First-principles data

Rh2AgCu3 in #6 was studied in MACE-MPA-0 (machine-learned potential) (remark: without LO-TO splitting), where its top optical phonon equals 213 cm⁻¹.